[DFT-r2SCAN] Na₃BSeS₂ (space group No. 15): mixing energy relative to Na₃BS₃ and Na₃BSe₃ in the C2/c structure = 2.123 meV/atom